Calculated properties

Compound, Symmetry, System, Theory, Remark, Result
H3PO4-mediated Si–N bond hydrolysis in Si(NH2)3–NHCH3 (SiCN cluster model) in water, -, "3 further explicit waters, etchant at 1 mol/L, a second alternative to the lowest path found, associative path", ωB97M-V/SMD//B3LYP-D4, this method missed its lab check; ωB97M-V's Si-N barriers are far below those from measured etch rates, Gibbs energy barrier at 25 °C (largest rise from the reactants or any minimum reached first) 54.9 kJ/mol
amorphous InGaZnO4 (cooled at 3 K/ps), -, "O atom (bonded to 1 In, 1 Ga and 2 Zn; 2.65 Å from the defect) at an O vacancy holding one H (charge -1; as H on metal; the missing O was bonded to 2 Ga and 1 Zn; nearest metals Zn at 1.4 Å, Ga at 1.4 Å, Ga at 2.0 Å, Zn at 3.4 Å and Zn at 3.7 Å)", LAK on r2SCAN geometries, "such values missed their lab check; a learned potential made the glass; it may ionize in a larger cell; metals trap two of the electrons, and in HSE06 such forms are almost never as stable as charge +1", quadrupole coupling C_Q of ¹⁷O -3.47 MHz
the reaction (EtCp)* → cyclo[C(CHCH3)CHCHCHCH]* + H* on Si-terminated CoSi2(111), -, -, optB88-vdW//rev-vdW-DF2, "the same calculation in rev-vdW-DF2 missed its lab check; the barrier may be too low, as DFT didn't follow the whole path", activation barrier from the adsorbed reactant 0.95 eV
adlayer of Cp on Al/Rh-terminated RhAl(110), -, 1.77 nm² cell, rev-vdW-DF2, -, work function (2.3 per nm²) 3.96 eV; mean Bader charge per adsorbate (2.3 per nm²) -0.63 e; work function (2.8 per nm²) 3.83 eV; mean Bader charge per adsorbate (2.8 per nm²) -0.69 e; work function (3.4 per nm²) 4.06 eV; mean Bader charge per adsorbate (3.4 per nm²) -0.53 e
amorphous In-Ga-Zn oxide (In:Ga:Zn = 2:1:1), -, "Zn atom (bonded to 4 O; 3.72 Å from the defect) at an O vacancy (charge 0; the missing O was bonded to 3 In and 1 Zn; nearest metals Zn at 1.7 Å, In at 1.8 Å, In at 2.2 Å, In at 2.6 Å and Zn at 3.5 Å)", DFT-r2SCAN, such values missed their lab check; a learned potential made the glass, quadrupole coupling C_Q of ⁶⁷Zn -6.4 MHz; field-gradient asymmetry η 0.69
the gas-phase reaction CdMe2 + HF → CdMeF + CH4, -, -, transition-state theory on ωB97M(2)//PBE0-D3(BJ), not checked against measurements; the barrier from the reactants' complex may be much higher, log10 of the rate per molecule in s⁻¹ under 100 Pa of the co-reactant (200 °C) -0.4; log10 of the rate per molecule in s⁻¹ under 100 Pa of the co-reactant (300 °C) 0.4; log10 of the rate per molecule in s⁻¹ under 100 Pa of the co-reactant (400 °C) 1.0
organosilicate glass (SiCOH) with one methyl group to three Si (modelled as Si30C10O55H30), -, "reaction Si-O + HF → Si-F + H-O of one molecule with one Si-O bond, at one 1.63 Å bond picked for a low product, with the attacked Si bonded to 3 O and 1 C, and the leaving O to 2 Si at an angle of 151° to the bond", r2SCAN on r2SCAN+rVV10 geometries, the same calculation in r2SCAN+rVV10 missed its lab check on reaction energies; the glass is a bond-switching model, "reaction energy (from the free gas and the empty glass, negative if favourable) -0.92 eV"
α-quartz silicon(IV) oxide, -, "gallium at the silicon position, in its lowest form at each charge", HSEsol, not checked against measurements, "lowest principal value of the elastic dipole (positive if it expands the crystal) (charge -1, Fermi level at the valence band top) 0.4 eV; middle principal value of the elastic dipole (positive if it expands the crystal) (charge -1, Fermi level at the valence band top) 0.8 eV; highest principal value of the elastic dipole (positive if it expands the crystal) (charge -1, Fermi level at the valence band top) 4.5 eV"
reaction Ru(cyclo[CH2CHCHCHCHCH])(cymene)* → Ru(cymene)* + cyclo[CH2CHCHCHCHCH]* on Ru(10-11), -, cymene: p-cymene, r2SCAN+rVV10//rev-vdW-DF2, this method puts whole depositions too far uphill, reaction energy (each species adsorbed separately) -0.40 eV
β-trisilicon tetranitride, P63/m, "nitrogen self-interstitial, charge +2, spin 1/2, about Cs symmetry, nucleus: Si with 4 N at 1.68 to 1.94 Å, 2.48 Å from the atom with the most spin", r2SCAN on HSE06 geometries, the isotropic part lacks core polarization, isotropic ²⁹Si hyperfine coupling a -47.1 MHz; axial ²⁹Si hyperfine coupling b (A∥ = a + 2b) -7.91 MHz
silicon (100) surface in the 2×1 reconstruction with one hydrogen atom at each end of every dimer, -, "etch step (*Si)SiBr3 + HBr(g) → *SiH + SiBr4(g) (HBr breaking the last Si-Si back bond; once the site has reacted with 2 HBr), 1.18 nm² cell", r2SCAN+rVV10, -, zero-point correction to the activation barrier (from the adsorbed state) -0.05 eV; zero-point correction to the transition-state energy (relative to the separated reactants) -0.03 eV; zero-point correction to the adsorption energy before reaction 0.02 eV
gas-phase reaction MoHF5 → MoF4 + HF, -, -, ωB97M(2)//PBE0-D3(BJ), not checked against measurements; the products need a change of spin, activation enthalpy at 298 K (one step) 67.1 kJ/mol
the reaction Si2H6* → 2 SiH3* on Si-terminated C54-TiSi2(111) precovered with 4.4 CH3CH(CH3)O per nm², -, 1.36 nm² cell, r2SCAN+rVV10//rev-vdW-DF2, "the same calculation in rev-vdW-DF2 missed its lab check on clean surfaces' barriers; the layer has a lower arrangement that the search missed; the surface itself rearranges; counts from the reactant's rearranged layer; the top may be too high, as its layer is in a higher form than the reactant's; the search may have missed a lower arrangement of the layer; only an estimate, as no saddle converged", energy of the transition state relative to the gas-phase reactant 0.97 eV
the reaction BH2OC(CH3)(CHC(CH3)(O))* → acac* + BH2* on Mo(321), -, acac: acetylacetonate, RPBE//rev-vdW-DF2, not checked against measurements, reaction energy (each species adsorbed separately) -0.72 eV
CH3NCH2(a) → CH3NCH(a) + H(a) on the Rh(111) facet, -, -, harmonic transition-state theory on RPBE//rev-vdW-DF2, -, "log10 of the forward rate constant in s⁻¹ (200 °C) 9.6; log10 of the forward rate constant in s⁻¹ (300 °C) 10.2; log10 of the forward rate constant in s⁻¹ (400 °C) 10.7; log10 of the backward rate constant in s⁻¹ (300 °C, per site at unit coverages) 6.8; log10 of the reaction probability per collision from the gas (300 °C) -2.5"
single gas-phase pair of neutral Be and Pd atoms, -, "lowest electronic state found, relative to the separate atoms", scalar-relativistic MP2, not checked against measurements, interaction energy (0.4 Å apart) 740.9 eV; interaction energy (0.45 Å apart) 533.6 eV; interaction energy (0.5 Å apart) 394.4 eV; interaction energy (0.6 Å apart) 228.6 eV; interaction energy (0.7 Å apart) 137.3 eV; interaction energy (0.8 Å apart) 82.55 eV